Simulation summary

We ran AM05 on RhAgAuZn₃ [I4/mmm, No. 139] (remark: doubtful: it includes the strain energy of another functional's geometry) and found that its energy relative to the composition-weighted average of RhAu₂Zn₃ and RhAg₂Zn₃ in their P4/mmm forms is -13.64 meV atom⁻¹.